- AlVO₄H₂ (C2/m), temperature: 300: Boltzmann equation in r2SCAN+rVV10 mean width of the phonons, as a share of their frequency, in r2SCAN with dispersion forces at 300 K 0.7 %, share of the lattice thermal conductivity that is tunnelling between modes at 300 K by the Boltzmann equation in r2SCAN 0.40 %
- Pr₃Sr₂As₄Br (P6₃/mmc), temperature: 300: Boltzmann equation in r2SCAN+rVV10 mean width of the phonons, as a share of their frequency, in r2SCAN with dispersion forces at 300 K 0.9 %, share of the lattice thermal conductivity that is tunnelling between modes at 300 K by the Boltzmann equation in r2SCAN 4.39 %
- Rb2Mn3S4 (Ibam), temperature: 300: Boltzmann equation in r2SCAN+rVV10 mean width of the phonons, as a share of their frequency, in r2SCAN with dispersion forces at 300 K 1.6 %, share of the lattice thermal conductivity that is tunnelling between modes in r2SCAN with dispersion forces at 300 K 8.00 %
- RbAsS₂ (C2/c), temperature: 300: Boltzmann equation in r2SCAN+rVV10 mean width of the phonons, as a share of their frequency, in r2SCAN with dispersion forces at 300 K 10.8 %
- InBa₁₁Sb₂As₇ (Iba2), temperature: 300: Boltzmann equation in r2SCAN+rVV10 mean width of the phonons, as a share of their frequency, in r2SCAN with dispersion forces at 300 K 4.9 %, share of the lattice thermal conductivity that is tunnelling between modes in r2SCAN with dispersion forces at 300 K 58 %
- Mo₂CF₂ (P-3m1), temperature: 300: Boltzmann equation in r2SCAN+D4 mean width of the phonons, as a share of their frequency, in r2SCAN with dispersion forces at 300 K 1.9 %, share of the lattice thermal conductivity that is tunnelling between modes at 300 K by the Boltzmann equation in r2SCAN 1.46 %
- VSi2N4 (P63/mmc), temperature: 300: Boltzmann equation in r2SCAN+rVV10 mean width of the phonons, as a share of their frequency, in r2SCAN with dispersion forces at 300 K 0.3 %, share of the lattice thermal conductivity that is tunnelling between modes at 300 K by the Boltzmann equation in r2SCAN 0.06 %
- HgCs₂GeSe₄ (C2/c), temperature: 300: Boltzmann equation in r2SCAN+rVV10 mean width of the phonons, as a share of their frequency, in r2SCAN with dispersion forces at 300 K 8.1 %